DFT results

Task: estimate the r2SCAN+rVV10 result for wurtzite AlN with Ge on 6.25% of the cation sites and compensating vacancies on 2.08% of the cation sites (stress-free, one quasi-random Al44Ge3N48 cell).
Answer: mean Z*⊥(Al), perpendicular to c 2.54 e, average Born effective charge of Al along the c axis 2.70 e, mean Z*⊥(Ge), perpendicular to c 3.03 e, average Born effective charge of Ge along the c axis 3.19 e, mean Z*⊥(N), perpendicular to c -2.52 e and average Born effective charge of N along the c axis -2.67 e

Task: estimate the r2SCAN+rVV10 result for In-La co-doped wurtzite AlN with 12.5% In and 12.5% La on the cation sites (stress-free, one quasi-random Al36In6La6N48 cell).
Answer: mean Z*⊥(Al), perpendicular to c 2.61 e, average Born effective charge of Al along the c axis 2.73 e, mean Z*⊥(La), perpendicular to c 3.83 e, average Born effective charge of La along the c axis 3.82 e, mean Z*⊥(In), perpendicular to c 2.73 e and average Born effective charge of In along the c axis 3.08 e